Computed values

According to r2SCAN+rVV10, Hf(NO3)4 adsorbed on a full inhibitor layer of acetic acid (bound by AcOH + OH* → C2H3O2* + H2O; 6.7 per nm²), less one molecule per cell, on a-HfO2 with a surface OH coverage of 6.7 per nm² (supercell area of 1.19 nm²) (remark: one patch of a glass that a learned potential made) has a minimum Hf(molecule)–O(inhibitor) distance of 2.12 Å, a precursor Hf height above the top non-hydrogen atom of the undisturbed layer of 1.8 Å and an adsorbate net charge from Bader analysis of -0.15 e.